| crystal | symmetry | case | functional | remark | result |
|---|---|---|---|---|---|
| vacuum-separated ZrO2 (101) slab containing 6 cation planes and constructed from the tetragonal structure (space group P42/nmc) | - | indexed on a 3.6 × 3.6 × 5.2 Å cell, bare, doped with 1 Be for Zr and 1 O vacancy per 45 Å² cell, dopants in the second cation layer | r2SCAN+rVV10 | not checked against measurements; the doped film is only metastable | mean CN_eff(Be) 4.0; average Be bond length 1.687 Å; avg. Be partial charge (Bader) 1.74 e; minimum distance between Be and the oxygen vacancy 3.82 Å; change in bond vectors far from the dopant atoms (mean) 0.04 Å |
| HfZrO4 | Pc | W on Hf's site next to a vacancy of O, polar orthorhombic phase, Hf and Zr in alternate (001) planes, charge +3, spin 1/2, on the O site with 2 Hf and 2 Zr at a mean 2.19 Å, about C1 symmetry, nucleus: O with 1 W at 1.96 Å, 1 Hf at 2.07 Å and 1 Zr at 2.23 Å, 1.96 Å from the atom with the most spin | r2SCAN on HSE06 geometries | in a test radical the isotropic part was over 25% off the all-electron value | ¹⁷O hyperfine coupling (A_xx + A_yy + A_zz)/3 -2.40 MHz; ¹⁷O dipolar hyperfine coupling T (A∥ = a_iso + 2T) -4.94 MHz |
| α-quartz SiO2 | P3221, No. 154 | complex formed by Si-site Al and Si-site Sn (AlSi–SnSi), net spin 2 μB at charge +1 and 1 μB at charge 0, in a metastable form at charge 0 | r2SCAN | one charge would lose its carrier to a band; depends on the cell's size; such barriers missed their lab check, and real ones can be far lower | classical hole trapping barrier from configuration-coordinate potential energy curves, defect charge 0 before capture 0.23 eV |
| the reaction AlH2(N(CH3)2)* → AlH(N(CH3)2)* + H* on Al-terminated Ni2Al3(10-11) | - | - | rev-vdW-DF2 | - | stretched Al-H bond length in the TS geometry (bond breaking) 3.15 Å; imaginary frequency of the transition state (magnitude, rigid slab) 233 cm^-1; E_ZPE(TS) − E_ZPE(IS) -0.06 eV |